Calculated properties

We ran PBEsol on BaEu3Zn2 (P4mm) and found that its N(E) within ~0.2 eV of E_F is 1.705 states/eV per atom, its spin polarization around the Fermi energy is 43.03 %, its polycrystalline shear modulus in the Voigt-Reuss-Hill approximation is 15.50 GPa, its E_VRH is 37.65 GPa, its elastic stiffness c11 is 43.85 GPa and its elastic stiffness c12 is 14.56 GPa.

When Cu2Au (Immm) is calculated with AM05, the N(E) within ~0.2 eV of E_F is 0.280 states/eV per atom and the ⟨v_F⟩ is 9.834 10⁵ m/s.